First-principles data

| crystal | space group | system | theory | remark | result |
|---|---|---|---|---|---|
| LuAuAl | P-62m | r2SCAN structure | HSE06 | - | mean Fermi velocity 6.28 ×10⁵ m/s |
| 3C-SiC crystal (F-43m) with 1.8×10²¹ indium atoms per cubic centimeter incorporated on 3.7% of its carbon sites | - | neutral dopants in a periodic supercell, undoped r2SCAN lattice parameters, without SOC | r²SCAN | not checked against measurements; one dopant per cell can't show mixed charge states | number of free carriers per dopant in the host's bands 0.00 |
| clean Cu(111) surface | - | O atom (in OS; bonded to S, and to Cu of the surface) of reacted SOCl2 (split into OS (on Cu) and 2 × Cl (on Cu)), surface coverage 1.14 nm⁻² | RPBE ΔSCF on r2SCAN+rVV10 geometries | not checked against measurements; other products may be lower | core-level O 1s binding-energy shift (relative to O bonded to S in gaseous SOCl2, after adding the adsorbate-free surface's work function) -4.89 eV |
| a-Al₂O₃ (7.2 OH/nm²) | - | reaction triazole → C2H2N3* + H* (by N-H scission; triazole = 1,2,4-triazole), 1.11 nm² supercell, gas pressure 10 Pa | transition-state theory on ωB97M-V//r2SCAN+rVV10 | r2SCAN+rVV10 missed its lab check on sticking probabilities; includes a surface proton's move; one patch of a glass that a learned potential made; other bonds change too; the slab has a lower form; with estimated vibrations | log10 of the rate constant of the reaction from the adsorbed state in s⁻¹ (250 °C) 3.9 |
| amorphous In-Zn oxide (In:Zn = 1:1) | - | O atom (bonded to 4 In; 3.50 Å from the defect) at an O vacancy (charge +2; the missing O was bonded to 4 In; nearest metals In at 1.8 Å, In at 2.3 Å, In at 2.7 Å, In at 2.7 Å and In at 3.4 Å) | LAK on r2SCAN geometries | such values missed their lab check; a learned potential made the glass; the structure isn't a minimum in HSE06; includes a lasting rearrangement of the glass | quadrupole coupling C_Q of ¹⁷O -2.15 MHz |
| Si–Si bond cleavage in the silicon cluster model SiH₂(SiH₃)-SiH₃ by two HF molecules in aqueous solution | - | direct reaction with 1 M pre-associated etchant without forming an adduct, 3 extra explicit solvent waters | ωB97M-V/SMD//B3LYP-D4 | this method missed its lab check | Gibbs energy of the reactant complex relative to the separated reactants (25 °C) 30.2 kJ/mol; Gibbs energy of the transition state relative to the separated reactants (Si-F forms, Si-Si breaks and 5 H transfers, 25 °C) 121.7 kJ/mol; Gibbs energy of the product complex relative to the separated reactants (25 °C) -52.0 kJ/mol |
| interstitial O atom in a symmetric Ru(0001)/amorphous HfO₂/Ru(0001) structure | - | d = 1.5 Å from the electrode's outermost plane, interface 2, 10.5×10¹³ cm^-2 | HSE06 | one site in one model; run without spin; only its sign was checked against measurements | shift of the electron barrier (positive if the effective work function rises) 0.06 eV |
| near-interface V_O at the 4H-SiC(0001)/Al₂O₃ interface | - | 0.8 Å into the amorphous Al2O3 from interface 1, the Si face, (0001), of 4H-SiC against Al2O3, at a site bonded to 1 Al + 1 Si | HSE06 | one site in one model; this method missed its lab check | isotropic Si-29 hyperfine coupling of the atom with the most spin (charge state +1) -325.4 MHz |
| otherwise adsorbate-free Si(001)-(2×1) | - | reaction AlCl2* → AlCl* + Cl* (decomposition of an adsorbed fragment; the group's Cl moves to a surface Si atom that is two bonds from its site, and its Al atom bonds to a surface Si atom that is three or more bonds from its site) at the two atoms of one dimer (Si-AlCl2 and Si-Cl), periodic surface cell, 2.36 nm² | HSE06-D3(BJ)//r2SCAN+rVV10 | r2SCAN+rVV10 missed its lab check on barriers; the saddle may be that of another motion; the surface rearranged as it relaxed | activation barrier (from an intermediate) 0.32 eV; reverse barrier (from an intermediate) 0.32 eV; overall barrier (largest rise from any state to a later one) 0.32 eV |
| amorphous SiOCN with 11 at.% H (Si₄₀O₄₀N₁₈C₁₀H₁₄ model) | - | reaction Si-O + NH3 → Si-NH2 + H-O of one molecule with one Si-O bond, single representative site, bond length 1.63 Å, bond angle 114° at the leaving O, nearest neighbors 1 O, 2 N and 1 C for the attacked Si and 2 Si for the leaving O | transition-state theory on r2SCAN+rVV10 | not checked against measurements; the glass is a bond-switching model; no tunnelling or back reaction | log10 of the prefactor in s⁻¹ (including the zero-point term, 900 °C) 11.9 |
| cyclo[CCH2CH2CHCHCH2CH2CH] adsorbed on Rh(211) | - | - | r2SCAN+rVV10//rev-vdW-DF2 | the same calculation in rev-vdW-DF2 missed its lab check; the slab's lower magnetic state isn't used | formation energy (against CH4(g) and H2(g)) 6.42 eV |
| gas-phase electron-impact dissociative ionization e + ZnH(SiH₃) → ZnH⁺ + SiH₃ + 2e | - | - | PBE0-D3(BJ)//ωB97X-D3(BJ) | not checked against measurements | thermochemical threshold energy at 0 K 10.77 eV |
| SiF adsorbed on W(110) | - | cell cross-section 1.14 nm^2 | optB88-vdW//rev-vdW-DF2 | - | mean formation energy per adsorbate (12.3 per nm², against HF(g), SiH4(g) and H2(g)) -2.16 eV |
| amorphous In-Ga-Zn oxide (In:Ga:Zn = 2:1:2) | - | In atom (bonded to 5 O; 3.83 Å from the defect) at interstitial H (charge +1; as a hydroxyl; nearest metals In at 2.5 Å, In at 2.7 Å, In at 2.8 Å, Zn at 2.8 Å and In at 2.9 Å) | HSE06 on r2SCAN geometries | such values missed their lab check, which had only other elements; a learned potential made the glass; includes a lasting rearrangement of the glass | quadrupole coupling C_Q of ¹¹⁵In -81 MHz |
| 4H-SiC | P6₃mc | interstitial Cr atom | r2SCAN with HSE06 band edges | a lower state may be missing; less sure for a partly filled d or f shell; the host's gap may be too narrow | transition level above valence band (+2/+1) 1.20 eV; transition level below conduction band (+2/+1) 1.93 eV; transition level above valence band (+1/0) 2.38 eV; transition level below conduction band (+1/0) 0.75 eV |
| CHNH₂* → CNH₂* + H* on the Al-terminated Al₃Ti(110) surface | - | - | rev-vdW-DF2 | not checked against measurements | reaction energy (each species adsorbed separately) 0.11 eV |